In dangling bond (backed by two As and two O) with added H near the interface of Al2O3 on In-terminated InAs(001), 1.0 Å into the InAs from interface 1, its upper cation-terminated (001) face against Al₂O₃ / r2SCAN (remark: one site in one model; shallow levels aren't counted; a lower structure may be missing; a form with H as a separate proton is probably lower) / stable charge state for E_F from E_V to E_C in InAs: 0.00 e